Simulation summary

| formula | symmetry | system | theory | remark | result |
|---|---|---|---|---|---|
| CuIn₂PSe₂ | I-4m2 | - | DFT-HSE06 | - | E_f -0.51 eV per atom |
| Ga₂AlAs₃ | P3m1 | at 4 GPa | PET-MAD-S 1.6+D3(BJ) (machine-learned potential) | - | volume per atom 21.3 Å³/atom |
| Na2PbCl6 | P-3m1 | - | DFT-r2SCAN | doubtful: two programs disagree under PBEsol | average electron effective mass 0.63 mₑ |
| AgTlInAlF₆ | F-43m | - | DFT-PBEsol | - | volume per atom 15.2 Å³/atom |
| Y3Al4Ge2 | P-62m | - | DFT-r2SCAN | - | ρ(300 K) 93.9 μΩ-cm |
| Sr2CuZnO4 | P4/mmm | - | DFT (LDA) | - | density of states N(E) averaged over approximately E_F ± 0.2 eV 0.086 states/eV per atom |
| W3VSi4 | Pmmm | - | DFT-HSE06 | - | volume per atom 13.8 Å³/atom |
| Au₄Ge₄Bi₃Sb | P3m1 | - | DFT-r2SCAN | doubtful: the cell and its end members may not have kept one structure | excess enthalpy over a mechanical mixture of P3m1 AuGeBi and P3m1 AuGeSb 4.041 meV atom⁻¹ |